Ga2Al4AsPSb4 [P3m1, no. 156] was studied in PBE, where its ΔE_mix vs. P3m1 GaAl2PSb2 and P3m1 GaAl2AsSb2 equals -0.598 meV per atom.